compound, case, method, remark, result
InF3 (01-12), "ligand transfer F* + SnCl4 → Cl* + SnFCl3, which hands Cl to a top In atom (originally bonded to 6 F), 1.17 nm² cell", r2SCAN+rVV10, not checked against measurements, energy of the lowest-energy bound state located relative to the separated reactants -1.85 eV; reaction energy from the most strongly bound state found to the separated products 1.85 eV
Si segregant at the Σ3 (111)[1-10] STGB in bcc Ta, one solute atom per 0.76 nm², RPBE, the same calculation in r2SCAN missed its lab check, "impurity segregation energy from substitutional solution in bulk tantalum, energetically most favourable site (negative if bound) -1.63 eV"